HgNi6O7 in P-3m1 was studied in r²SCAN+U, where its density equals 7.82 g/cm³ and its energy above competing phases equals 18 meV/atom.
LaAu3C3 in P3m1 was studied in r2SCAN meta-GGA, where its formation energy equals -0.40 eV/atom.
Within HSE06 with spin-orbit coupling, HgCd2TeSe2 in Imm2 is found to have an excess of the least direct gap over the band gap by HSE06 with spin-orbit coupling of 0.00 eV and a narrowing of HSE06's band gap by spin-orbit coupling of 0.16 eV.
Within r2SCAN meta-GGA, CaAg4O3 in R-3m (remark: the magnetic order is undecided) is found to have a largest atomic moment of 0.21 μB, a magnetisation of 0.04 T, a size of the spin polarisation at Fermi level of 54 % and a lead of parallel spins over the best other order of 0.0 meV per magnetic atom.
Within r²SCAN+rVV10, CaPbSnGeTe4 in Pmmm is found to have a density of 6.29 g/cm³, an energy above competing phases of 58 meV/atom, a cohesive energy of 3.49 eV/atom and a states at Fermi level of 0.01 per eV per atom.
Within r2SCAN meta-GGA, SrGeIrO6 in P312 is found to have a bulk modulus of 112 GPa.
AuSbF2 in C2/m was studied in r²SCAN+rVV10, where its calculated least direct gap equals 1.00 eV.
S in C2 was studied in r2SCAN meta-GGA, where its electronic permittivity by r2SCAN equals 4.17.
Within r²SCAN+rVV10, SnNbO3 in P-1 is found to have a magnetic moment of 0.00 μB/atom.
Within r²SCAN+rVV10, AgTaSb2Te6 in P1 is found to have a volume of 29.8 Å³/atom.
Within r2SCAN meta-GGA, WMnIr2 in Pmm2 is found to have a magnetic moment of 0.00 μB/atom.
NiAlTaO6 in P-31c was studied in r²SCAN+U, where its magnetic moment equals 0.00 μB/atom.
Ba2BiCoO5 in P-1 was studied in r²SCAN+U, where its volume equals 17.0 Å³/atom.
Within the RPA on formation and cohesion (on r²SCAN's orbitals), TiWN2 in P4/mmm is found to have a cohesive energy by the RPA of 6.44 eV per atom.
Bi2TcO5 in P4/ncc was studied in r²SCAN+rVV10, where its density equals 8.55 g/cm³, its energy above competing phases equals 143 meV/atom and its cohesive energy equals 4.61 eV/atom.
Within r2SCAN meta-GGA, CoPd7Ga4 in Pm is found to have a largest atomic moment of 1.82 μB, a magnetisation of 0.00 T, a size of the spin polarisation at Fermi level of 0.00 % and a lead of parallel spins over the best other order of -6 meV per magnetic atom.
Measurements on V2O5 (orthorhombic, Pmmn) find a density of 3.35 g/cm³. Within r²SCAN+U+rVV10, V2O5 in P2_1/m (spin-restricted) is found to have a density of 3.35 g/cm³.
Li2BiIO5 in P4mm was studied in r2SCAN meta-GGA, where its density equals 4.93 g/cm³, its energy above competing phases equals 243 meV/atom and its cohesive energy equals 3.42 eV/atom.
Within HSE06 hybrid DFT, ZnHf2O5 in Cmcm is found to have a calculated least direct gap of 5.76 eV and a calculated band gap with spin-orbit coupling of 5.73 eV.
Within r2SCAN meta-GGA, LaV2Ag in Cmmm is found to have a volume of 21.6 Å³/atom.
Within r2SCAN meta-GGA, SrGeO2 in Cc is found to have a calculated band gap of 2.91 eV.
Within r²SCAN+DMFT at 600 K, orthorhombic YNiO3 is found to have a magnetic ions' share of the states at the poorer edge of the gap by DMFT, taken as 0 if there is no gap or a wide band sets it of 0.00 %.
MnZrSe3 in P2_1/m was studied in r²SCAN+rVV10, where its volume equals 23.4 Å³/atom.
Within r2SCAN meta-GGA, HfFe in Pm-3m is found to have a density of 12.66 g/cm³, a cohesive energy of 5.64 eV/atom and a states at Fermi level of 0.341 per eV per atom.